Calculated properties

Crystal	Case	Functional	Remark	log10 of the equilibrium fractional coverage by the intact molecule at 250 °C, ignoring reactions
methylated a-SiO2 (SiOCH model) with 2.8 Si-CH3 and 1.4 OH per nm²	bis(cyclopentadienyl)cobalt adsorbed on a full inhibitor layer of bis(dimethylamino)dimethylsilane (bound by SiMe2(NMe2)2 + H* → SiC4H12N* + C2H7N; 0.7 per nm²), at a gas pressure of 10 Pa, in a 1.45 nm² simulation cell	transition-state theory on optB88-vdW//r2SCAN+rVV10	not checked against measurements; one patch of a glass that a learned potential made; the slab may have a lower form; with estimated vibrations	-5.2